Within r²SCAN+rVV10, C_{i} in GaAlSb2 [P-4m2] (alloy with ordered site occupancies) (remark: the spin is unsure; a lower state may be missing) is found to have a C local moment for q = -1 (PAW sphere) of 0.04 Bohr magnetons.